Ge(100)-(2×1), with one I on each dimer atom, etch step (*Ge)2(*GeI)GeI + HCl(g) → (*Ge)2GeICl + *GeHI (HCl breaking the Ge-Ge dimer bond), 1.28 nm² cell
functional: transition-state theory on RPBE//r2SCAN+rVV10
remark: r2SCAN+rVV10 missed its lab check on barriers
log10 of the rate of crossing the barrier in s⁻¹ (from the gas at 1 Torr, per free site, 25 °C): -43.7
log10 of the rate of crossing the barrier in s⁻¹ (from the gas at 1 Torr, per free site, 250 °C): -23.8
log10 of the rate of crossing the barrier in s⁻¹ (from the gas at 1 Torr, per free site, 600 °C): -13.1

clean GaN(000-1)-(2×2) with Ga adatoms, reaction NH2N(CH3)2(g) → NH2* + N(CH3)2* (dissociative adsorption; NH2 goes to the N rest atom and N(CH3)2 to the Ga adatom) at an adatom and the nearest rest atom (bare Ga and bare N), 1.05 nm² cell
functional: transition-state theory on rev-vdW-DF2//r2SCAN+rVV10
remark: r2SCAN+rVV10 missed its lab check on barriers
log10 of the rate of crossing the barrier in s⁻¹ (from the gas at 1 Torr, per free site, 700 °C): 2.6
log10 of the rate of crossing the barrier in s⁻¹ (from the gas at 1 Torr, per free site, 900 °C): 2.4
log10 of the rate of crossing the barrier in s⁻¹ (from the gas at 1 Torr, per free site, 1100 °C): 2.3
log10 of the rate constant of crossing the barrier in s⁻¹ (from the adsorbed state, 700 °C): 6.0
log10 of the rate constant of crossing the barrier in s⁻¹ (from the adsorbed state, 900 °C): 7.1
log10 of the rate constant of crossing the barrier in s⁻¹ (from the adsorbed state, 1100 °C): 8.0

clean (110) face of GaAs, reaction Si2H6(g) → SiH3* + SiH3* (dissociative adsorption; SiH3 goes to the Ga atom and SiH3 to the As atom) at two bonded surface atoms (bare Ga and bare As), 1.35 nm² cell
functional: transition-state theory on RPBE//r2SCAN+rVV10
remark: r2SCAN+rVV10 missed its lab check on barriers
log10 of the rate of crossing the barrier in s⁻¹ (from the gas at 1 Torr, per free site, 400 °C): -10.3
log10 of the rate of crossing the barrier in s⁻¹ (from the gas at 1 Torr, per free site, 550 °C): -8.1
log10 of the rate of crossing the barrier in s⁻¹ (from the gas at 1 Torr, per free site, 700 °C): -6.5

α-Al2O3(0001) after chlorination, with 5.1 terminal Cl/nm² and 5.1 bridging OH/nm², reaction O-H* + ZrCl4 → O-ZrCl3* + HCl (first ligand exchange), 1.37 nm² cell
functional: transition-state theory on RPBE//r2SCAN+rVV10
remark: r2SCAN+rVV10 missed its lab check on barriers
log10 of the rate of crossing the barrier in s⁻¹ (from the gas at 1 Torr, per free site, 100 °C): -51.7
log10 of the rate of crossing the barrier in s⁻¹ (from the gas at 1 Torr, per free site, 200 °C): -40.7
log10 of the rate of crossing the barrier in s⁻¹ (from the gas at 1 Torr, per free site, 300 °C): -33.5
log10 of the rate of crossing the barrier in s⁻¹ (from the gas at 1 Torr, per free site, 400 °C): -28.4

hydroxylated (101) surface of α-cristobalite SiO2, 4.9 OH nm⁻², all single silanols, reaction O-Sb(OEt)2* + H → O-Sb(OEt)* + EtOH (ligand's removal by a hydrogen atom; following O-H* + Sb(OEt)3 → O-Sb(OEt)2* + EtOH; the grafted Sb is bonded to one O of the surface), 1.63 nm² cell
functional: transition-state theory on HSE06-D3(BJ)//r2SCAN+rVV10
remark: not checked against measurements; a lower path may exist
log10 of the rate of crossing the barrier in s⁻¹ (from the gas at 1 Torr, per free site, 100 °C): -3.0
log10 of the rate of crossing the barrier in s⁻¹ (from the gas at 1 Torr, per free site, 200 °C): -1.4
log10 of the rate of crossing the barrier in s⁻¹ (from the gas at 1 Torr, per free site, 300 °C): -0.3
log10 of the rate of crossing the barrier in s⁻¹ (from the gas at 1 Torr, per free site, 400 °C): 0.5

β-Si3N4 (0001), clean surface, etch step CF4(g) → CF2 (on 1 N) + 2 F (each on 1 Si), with the surface's Si-N formed (CF4 breaking its C-F bond), 1.50 nm² cell
functional: transition-state theory on RPBE//r2SCAN+rVV10
remark: not checked against measurements; the surface is metastable, as it has a lower form
log10 of the rate of crossing the barrier in s⁻¹ (from the gas at 1 Torr, per free site, 25 °C): -10.1
log10 of the rate of crossing the barrier in s⁻¹ (from the gas at 1 Torr, per free site, 250 °C): -4.6
log10 of the rate of crossing the barrier in s⁻¹ (from the gas at 1 Torr, per free site, 600 °C): -1.4

HfF4(100) surface, ligand transfer F* + SiI4 → I* + SiFI3, which hands I to a top Hf atom (originally bonded to 6 F), 1.52 nm² cell
functional: transition-state theory on r2SCAN+rVV10
remark: this method missed its lab check on barriers
log10 of the rate of crossing the barrier in s⁻¹ (from the gas at 1 Torr, per free site, 150 °C): -4.0
log10 of the rate of crossing the barrier in s⁻¹ (from the gas at 1 Torr, per free site, 250 °C): -3.5
log10 of the rate of crossing the barrier in s⁻¹ (from the gas at 1 Torr, per free site, 350 °C): -3.0
log10 of the rate constant of crossing the barrier in s⁻¹ (from the adsorbed state, 150 °C): 1.4
log10 of the rate constant of crossing the barrier in s⁻¹ (from the adsorbed state, 250 °C): 3.4
log10 of the rate constant of crossing the barrier in s⁻¹ (from the adsorbed state, 350 °C): 4.8

Si(100)-(2×1), with one Br on each dimer atom, etch step (*Si)2(*SiBr)SiBr + NH3(g) → (*Si)2(*SiBr)Si(NH2) + HBr(g) (NH3 replacing Br), 1.18 nm² cell
functional: transition-state theory on HSE06-D3(BJ)//r2SCAN+rVV10
remark: r2SCAN+rVV10 missed its lab check on barriers; the products lie above the transition state
log10 of the rate of crossing the barrier in s⁻¹ (from the gas at 1 Torr, per free site, 25 °C): -2.5
log10 of the rate of crossing the barrier in s⁻¹ (from the gas at 1 Torr, per free site, 250 °C): -0.5
log10 of the rate of crossing the barrier in s⁻¹ (from the gas at 1 Torr, per free site, 600 °C): 0.8
log10 of the rate constant of crossing the barrier in s⁻¹ (from the adsorbed state, 25 °C): 3.4
log10 of the rate constant of crossing the barrier in s⁻¹ (from the adsorbed state, 250 °C): 6.3

otherwise clean InSb(110), reaction PH3(g) + CH3* → PH2* + CH4(g) (exchange with a surface group; the molecule's H atom bonds to the surface group's C atom, and the rest of the molecule stays on the surface) at a surface In atom, a neighbouring Sb bears H, 1.80 nm² cell
functional: transition-state theory on r2SCAN+rVV10
remark: not checked against measurements
log10 of the rate of crossing the barrier in s⁻¹ (from the gas at 1 Torr, per free site, 300 °C): -2.1
log10 of the rate of crossing the barrier in s⁻¹ (from the gas at 1 Torr, per free site, 400 °C): -1.5
log10 of the rate of crossing the barrier in s⁻¹ (from the gas at 1 Torr, per free site, 500 °C): -1.1
log10 of the rate constant of crossing the barrier in s⁻¹ (from the adsorbed state, 300 °C): 2.4
log10 of the rate constant of crossing the barrier in s⁻¹ (from the adsorbed state, 400 °C): 3.7
log10 of the rate constant of crossing the barrier in s⁻¹ (from the adsorbed state, 500 °C): 4.7

otherwise clean InP(111)A (2×2), reaction AsH3(g) + CH3* → AsH2* + CH4(g) (exchange with a surface group; the molecule's H atom bonds to the surface group's C atom, and the rest of the molecule stays on the surface) at a surface In atom, a neighbouring P bears H, 1.80 nm² cell
functional: transition-state theory on rev-vdW-DF2//r2SCAN+rVV10
remark: not checked against measurements
log10 of the rate of crossing the barrier in s⁻¹ (from the gas at 1 Torr, per free site, 400 °C): -1.8
log10 of the rate of crossing the barrier in s⁻¹ (from the gas at 1 Torr, per free site, 550 °C): -1.1
log10 of the rate of crossing the barrier in s⁻¹ (from the gas at 1 Torr, per free site, 700 °C): -0.6
log10 of the rate constant of crossing the barrier in s⁻¹ (from the adsorbed state, 400 °C): 5.7
log10 of the rate constant of crossing the barrier in s⁻¹ (from the adsorbed state, 550 °C): 6.7
log10 of the rate constant of crossing the barrier in s⁻¹ (from the adsorbed state, 700 °C): 7.4

clean zincblende ZnS(110), etch step XeF2(g) → F (on 1 Zn) + XeF (on 1 S) (XeF2 breaking its Xe-F bond), 1.22 nm² cell
functional: transition-state theory on HSE06-D3(BJ)//r2SCAN+rVV10
remark: not checked against measurements
log10 of the rate of crossing the barrier in s⁻¹ (from the gas at 1 Torr, per free site, 25 °C): 1.3
log10 of the rate of crossing the barrier in s⁻¹ (from the gas at 1 Torr, per free site, 250 °C): 1.6
log10 of the rate of crossing the barrier in s⁻¹ (from the gas at 1 Torr, per free site, 600 °C): 2.0
log10 of the rate constant of crossing the barrier in s⁻¹ (from the adsorbed state, 25 °C): 1.8
log10 of the rate constant of crossing the barrier in s⁻¹ (from the adsorbed state, 250 °C): 6.4
log10 of the rate constant of crossing the barrier in s⁻¹ (from the adsorbed state, 600 °C): 8.8

TiN(111) where the next N layer is entirely NH, reaction N-TiCl3* + N2H4 → N-TiCl2(NHNH2)* + HCl (co-reactant's ligand exchange; following N-H* + TiCl4 → N-TiCl3* + HCl; the grafted Ti is bonded to one N and two NH of the surface), 0.93 nm² cell
functional: transition-state theory on r2SCAN+rVV10
remark: this method missed its lab check on barriers; the products lie above the transition state
log10 of the rate of crossing the barrier in s⁻¹ (from the gas at 1 Torr, per free site, 200 °C): -3.6
log10 of the rate of crossing the barrier in s⁻¹ (from the gas at 1 Torr, per free site, 300 °C): -2.5
log10 of the rate of crossing the barrier in s⁻¹ (from the gas at 1 Torr, per free site, 400 °C): -1.8
log10 of the rate constant of crossing the barrier in s⁻¹ (from the adsorbed state, 100 °C): -6.7
log10 of the rate constant of crossing the barrier in s⁻¹ (from the adsorbed state, 200 °C): -2.5
log10 of the rate constant of crossing the barrier in s⁻¹ (from the adsorbed state, 300 °C): 0.2

hydroxyl-covered β-Ga2O3(010) surface bearing 5.8 terminal and 5.8 bridging OH groups nm⁻², reaction O-ZnMe* + H2O → O-Zn(OH)* + CH4 (co-reactant's ligand exchange; following O-H* + ZnMe2 → O-ZnMe* + CH4; the grafted Zn is bonded to one O and two OH of the surface), 1.37 nm² cell
functional: transition-state theory on rev-vdW-DF2//r2SCAN+rVV10
remark: r2SCAN+rVV10 missed its lab check on barriers
log10 of the rate of crossing the barrier in s⁻¹ (from the gas at 1 Torr, per free site, 100 °C): -3.8
log10 of the rate of crossing the barrier in s⁻¹ (from the gas at 1 Torr, per free site, 200 °C): -2.8
log10 of the rate of crossing the barrier in s⁻¹ (from the gas at 1 Torr, per free site, 300 °C): -2.1
log10 of the rate of crossing the barrier in s⁻¹ (from the gas at 1 Torr, per free site, 400 °C): -1.6
log10 of the rate constant of crossing the barrier in s⁻¹ (from the adsorbed state, 100 °C): -1.2
log10 of the rate constant of crossing the barrier in s⁻¹ (from the adsorbed state, 200 °C): 1.7

non-crystalline Si2N2O with functional groups at areal densities of 1.7 nm⁻² (NH2), 3.4 nm⁻² (OH) and 3.4 nm⁻² (NH), etch step (*NH)2(*O)SiF + H2O(g) → (*NH)2SiF(OH) + *OH (H2O breaking the Si-O back bond), at the Si that starts bonded to F at 1.59, O at 1.64, N at 1.69 and N at 1.71 Å, whose 1.64 Å bond breaks, 1.18 nm² cell
functional: transition-state theory on HSE06-D3(BJ)//r2SCAN+rVV10
remark: r2SCAN+rVV10 missed its lab check on barriers; a lower path may exist; its edge-sharing tetrahedra may be unusually reactive; one patch of a glass that a learned potential made; one site of one small amorphous model; the surface is metastable, as it has a lower form
log10 of the rate of crossing the barrier in s⁻¹ (from the gas at 1 Torr, per free site, 25 °C): -22.9
log10 of the rate of crossing the barrier in s⁻¹ (from the gas at 1 Torr, per free site, 250 °C): -12.1
log10 of the rate of crossing the barrier in s⁻¹ (from the gas at 1 Torr, per free site, 600 °C): -6.3
log10 of the rate constant of crossing the barrier in s⁻¹ (from the adsorbed state, 25 °C): -19.9
log10 of the rate constant of crossing the barrier in s⁻¹ (from the adsorbed state, 250 °C): -5.9
log10 of the rate constant of crossing the barrier in s⁻¹ (from the adsorbed state, 600 °C): 1.6

clean (110) face of GaAs, reaction PH3(g) → PH2* + H* (dissociative adsorption; PH2 goes to the Al atom and H to the As atom) at two bonded surface atoms (bare Al and bare As), 1.35 nm² cell
functional: transition-state theory on ωB97M-V//r2SCAN+rVV10
remark: r2SCAN+rVV10 missed its lab check on barriers
log10 of the rate of crossing the barrier in s⁻¹ (from the gas at 1 Torr, per free site, 400 °C): -2.9
log10 of the rate of crossing the barrier in s⁻¹ (from the gas at 1 Torr, per free site, 550 °C): -1.9
log10 of the rate of crossing the barrier in s⁻¹ (from the gas at 1 Torr, per free site, 700 °C): -1.1
log10 of the rate constant of crossing the barrier in s⁻¹ (from the adsorbed state, 400 °C): 0.8
log10 of the rate constant of crossing the barrier in s⁻¹ (from the adsorbed state, 550 °C): 2.9
log10 of the rate constant of crossing the barrier in s⁻¹ (from the adsorbed state, 700 °C): 4.4

otherwise clean InN(10-10) surface, reaction H2(g) + Cl* → H* + HCl(g) (exchange with a surface group; the molecule's H atom bonds to the surface group's Cl atom, and the rest of the molecule stays on the surface) at a surface In atom, a neighbouring N bears H, 1.61 nm² cell
functional: transition-state theory on RPBE//r2SCAN+rVV10
remark: not checked against measurements; the products lie above the transition state; the saddle may be that of another motion
log10 of the rate of crossing the barrier in s⁻¹ (from the gas at 1 Torr, per free site, 400 °C): -4.3
log10 of the rate of crossing the barrier in s⁻¹ (from the gas at 1 Torr, per free site, 550 °C): -2.8
log10 of the rate of crossing the barrier in s⁻¹ (from the gas at 1 Torr, per free site, 700 °C): -1.8

Si0.5Ge0.5(100), with OH on each dimer's Si and H on its Ge, on alternate sides of the row, reaction O-H* + TiCl4 → O-TiCl3* + HCl (first ligand exchange), 1.22 nm² cell
functional: transition-state theory on HSE06-D3(BJ)//r2SCAN+rVV10 with a CCSD(T) cluster correction
remark: r2SCAN+rVV10 missed its lab check on barriers; one random arrangement of the alloy
log10 of the rate of crossing the barrier in s⁻¹ (from the gas at 1 Torr, per free site, 400 °C): 4.1
log10 of the rate constant of crossing the barrier in s⁻¹ (from the adsorbed state, 100 °C): 5.6
log10 of the rate constant of crossing the barrier in s⁻¹ (from the adsorbed state, 200 °C): 7.2
log10 of the rate constant of crossing the barrier in s⁻¹ (from the adsorbed state, 300 °C): 8.2
log10 of the rate constant of crossing the barrier in s⁻¹ (from the adsorbed state, 400 °C): 8.9